First-principles data

Q: What does DFT-r2SCAN give for P on the B site (P<sub>B</sub>) in LaRu<sub>2</sub>In<sub>2</sub>B in P4/mmm, No. 123 (1 of 4 replaced)?
A: The unit-cell parameter a is 4.338 Å, the lattice parameter c is 6.110 Å, the mean dopant–neighbour distance over the 4 closest atoms is 2.249 Å and the atomic volume change ΔΩ/Ω<sub>0</sub> is 2.327 %.

Q: What does DFT-r2SCAN give for H on the O site (H<sub>O</sub>) (2-fold site) in palmierite-type Sr<sub>3</sub>V<sub>2</sub>O<sub>8</sub> (1 of 16 replaced)?
A: The unit-cell parameter a is 5.642 Å, the lattice parameter c is 20.01 Å and the atomic volume change ΔΩ/Ω<sub>0</sub> is 0.632 %.